4H-SiC:Be (P63mc, 1.56% of Si sites, [Be] = 7.6×10²⁰ cm⁻³), periodic array of neutral dopants, hexagonal site next to 4 C, undoped r2SCAN lattice, site symmetry 3m
functional: r²SCAN
remark: not checked against measurements; another form is close in energy, and other methods may prefer it
average distance from Be to its nearest neighbors: 1.915 Å
length of the shortest bond to beryllium: 1.807 Å
longest Be nearest-neighbor bond length: 1.951 Å
Be off-centering distance: 0.08 Å
magnetic moment per impurity atom: 1.09 Bohr magnetons
average first-shell distance around the replaced atom in the undoped lattice: 1.888 Å